DFT results

RuSi [Pm-3m], free-standing 0.41 nm thick (110) film, 2 atomic layers
functional: r²SCAN
optimized spacing between layers 1 and 2, counted from the top surface: 1.975 angstrom

phosphorus-doped oxide (PSG) with 1 P per 8 Si (Si32P4O74 cell), reaction P-O + HCl → P-Cl + H-O of one molecule with one P-O bond, at one 1.58 Å bond picked for a low transition state, with the attacked P bonded to 4 O, and the leaving O to 1 P and 1 Si at an angle of 137° to the bond, in the product
functional: r2SCAN+rVV10
remark: the glass is a bond-switching model
d(P–O) between the attacked and leaving atoms: 3.03 angstrom
P–Cl distance (attacked atom to the molecule's Cl): 1.98 angstrom
distance between the Cl of the molecule and the transferred H: 4.25 angstrom
O···H distance (leaving atom to transferred atom): 0.98 angstrom

IrO2 [P42/mnm], H_i migration
functional: PBEsol on rescaled r2SCAN geometries
remark: not checked against measurements
3D migration energy barrier Em without zero-point correction: 1.74 eV
migration energy Em for three-dimensional diffusion including r2SCAN ZPE: 1.67 eV

N occupying the oxygen site in a-InGaZnO4 cooled from the melt at 270 K/ps, at an O site originally bonded to Ga at 1.83 Å, Zn at 2.02 Å, In at 2.14 Å, In at 2.21 Å, Fermi level at the conduction band minimum, against ½N2 and ½O2
functional: HSE
remark: a learned potential made the glass; not checked against measurements, and a related check on crystals missed; a single hole may be bound too weakly; one site in one model
E_f (q = 0): 5.07 eV

amorphous indium gallium zinc oxide with an atomic ratio of In:Ga:Zn = 2:1:1, O atom (bonded to 3 In and 1 Ga; 2.73 Å from the defect) at interstitial H (charge +1; as a hydroxyl; nearest metals Ga at 2.3 Å, In at 2.4 Å, Ga at 2.5 Å, Ga at 2.8 Å and In at 3.0 Å)
functional: HSE06 on r2SCAN geometries
remark: such values missed their lab check; a learned potential made the glass
¹⁷O quadrupolar coupling constant C_Q: -1.97 MHz

Si-site Cu at the (101) twin boundary in NiSi (MnP structure type), one solute atom per 1.01 nm²
functional: r²SCAN
remark: not checked against measurements
lowest segregation energy, referenced to a substitutional site in bulk NiSi (negative values favour segregation): -0.11 eV

monovacancy on the (211) surface of bcc tungsten, ideal cut
functional: RPBE
remark: not checked against measurements
formation energy, with the bulk as the reference state: 1.13 eV

bond scission in MoO2* yielding MoO* + O* on hexagonal MoSi2(10-11) terminated by Si atoms
functional: optB88-vdW//rev-vdW-DF2
remark: this method puts whole depositions too far uphill
reaction energy with each species adsorbed separately: 0.35 eV

the aqueous cleavage of the Si-N bond of Si(NH2)3-NHBH2 (a cluster model of SiBN) by HF2⁻, 3 further explicit waters, etchant at 1 mol/L, associative path
functional: r2SCAN-D4/SMD//B3LYP-D4
remark: this method missed its lab check; the change with temperature is unreliable; probably overstates the barrier, as another protonated group would leave first; a lower path may exist; ωB97M-V's Si-N barriers are far below those from measured etch rates
log10 of the Eyring rate constant per bond (s⁻¹) at 80 °C and 1 M etchant: -0.7

RuAl [Pm-3m]
functional: r²SCAN
bulk electronic density of states at EF: 0.773 states/(eV atom)

AlN [P63mc], recoiling N atom, wurtzite structure, bonded to 4 Al, 192-atom cell at 0 K, kicked about 3° off [11-20], 38° from pointing at a bonded neighbour, on a line that passes 0.2 Å from the N atom 3.1 Å ahead, one trajectory after a recoil of 20.6 eV
functional: r²SCAN
remark: not checked against measurements
excess energy of the relaxed damaged cell over the undamaged cell: 9.28 eV

initially unpassivated aluminum (110) surface with hydrogen adsorbed to an areal density of 26.7 atoms/nm², 0.90 nm² cell
functional: r2SCAN+rVV10
remark: a rebuilt layer, which a real surface needn't reach; from a provisional projection
average H–Al ICOHP of added H bonded to 2 Al: -3.23 eV
avg. H-Al bond order from ICOBI, added H on 2 Al: 0.41

gaseous Si(CH3)3(OCH(CH2N(CH3)2)(CH3))
functional: PBE0-D3(BJ)
longest carbon-nitrogen bond length: 1.45 angstrom
Si-O bond distance: 1.65 angstrom
Si-C bond distance: 1.87 angstrom

GaSb [F-43m], Frank partial of vacancy type, Burgers vector 1/3⟨111⟩, line along ⟨110⟩, fault plane (111), lowest core structure found, dipole array with cores 18 Å apart
functional: r²SCAN
remark: not checked against measurements
shortest Ga–Sb bond at the Sb dislocation core: 2.60 angstrom
length of the most extended gallium–antimony bond at the antimony core: 2.86 angstrom
d_min(Sb-Sb) at the Sb core: 2.92 angstrom
max. Sb-Sb bond length, Sb core: 3.25 angstrom

V_O + 2 F near the a-Al2O3/a-SiO2 interface, 0.6 Å into the amorphous Al2O3 from interface 1
functional: r²SCAN
remark: one site in one model; not checked against measurements
energy change on passivation, atoms exchanged with F2 molecules, Fermi level at midgap of amorphous Al2O3 (negative if exothermic): -9.21 eV
passivation reaction energy using 2 HF as the source and giving off H2 (negative for exothermic), with EF at mid-gap of amorphous Al2O3: -3.57 eV

gaseous (3-dimethylaminopropyl)dimethylindium (InMe2(dmp)), In atom (bonded to 3 C and N), isolated molecule
functional: HSE06 ΔSCF on r2SCAN+rVV10 geometries
remark: its lab check passed, but lacked some of these elements; its calibration, in a metal, may not carry over
In 3d5/2 binding energy (referenced to the vacuum level, calibrated to one measured line): 449.16 eV

HfN [Fm-3m], slip by 1/6[-1-12] on (111)
functional: r²SCAN
remark: not checked against measurements
unstable SFE with out-of-plane relaxation only: 1440 mJ/m²
u_max/u_slip on the γ-line, with relaxation only perpendicular to the slip plane: 0.55
ideal shear strength (atoms relaxed only normal to the slip plane): 24.19 GPa
γ-surface energy at the full slip vector, atoms relaxed only perpendicular to the slip plane: 876 mJ/m²

the aqueous equilibrium [Ni(NH3)3(H2O)3]²⁺ + NH3 ⇌ [Ni(NH3)4(H2O)2]²⁺ + H2O
functional: ωB97M-V/SMD//B3LYP-D4 with no outer waters
remark: this method missed its lab check; the method's mean absolute error on like measurements is 8.1 log units
log10 of the stability constant at 25 °C: 3.8
standard Gibbs free energy of reaction at 25 °C: -21.5 kJ mol⁻¹

c-Si, F at an interstitial site adjacent to substitutional Pt, charge 0, spin 1/2, about Cs symmetry, nucleus: Si with 4 Si at 2.33 to 2.36 Å, 3.86 Å from the atom with the most spin, mean of 2 alike
functional: DD-PBE0 on HSE06 geometries
remark: sensitive to the k-mesh
integrated spin magnetization in the atom's Voronoi volume: 0.023 electrons

OH-terminated amorphous SiO2 (4.1 OH nm⁻²), tricarbonyl(cycloheptatriene)molybdenum adsorbed on a full inhibitor layer of (dimethylamino)trimethylsilane (bound by SiMe3(NMe2) + H* → SiC3H9* + C2H7N; 2.8 per nm²), less one molecule per cell,, 1.45 nm² cell, gas at 10 Pa
functional: transition-state theory on ωB97M-V//r2SCAN+rVV10
remark: not checked against measurements; one patch of a glass that a learned potential made; the slab has a lower form; with estimated vibrations
log10 of the equilibrium fractional coverage of the molecular (non-dissociated) precursor state at 250 °C, ignoring its reactions: -7.0

isolated neutral Kr–Pb atom pair, lowest electronic state found, spin-unrestricted
functional: scalar-relativistic MP2
remark: unlike r2SCAN's
Nα − Nβ at R = 0.6 Å: 2

gas-phase reaction WF(OH)5 → WF(OH)4 + OH
functional: PBE0-D3(BJ)
W-L bond length in the reactant (L = leaving ligand, bound through O): 1.933 angstrom
total WMBO to the leaving ligand: 0.83
relaxed stretching force constant of the bond being broken: 319 N/m
QTAIM charge of the leaving ligand in the reactant: -0.57 e
electronic dissociation energy to unrelaxed fragments: 445 kJ mol⁻¹

Ti2TlC MAX phase, r2SCAN structure
functional: HSE
vF (Fermi-surface average): 6.78 ×10⁵ m/s

freestanding (111)-oriented cubic Fm-3m ZrO2 thin film with a thickness of 5 cation layers, at +1.5% biaxial strain, bare, held to its symmetry
functional: r2SCAN+rVV10
remark: not checked against measurements; keeps its phase only while its symmetry is held
σ_surf along the 7.29 Å cell vector (tension-positive convention): 5.55 N/m
surface stress component perpendicular to the 7.29 Å axis (positive in tension): 5.54 N/m
absolute shear surface stress along the 7.29 Å lattice vector: 0.01 N/m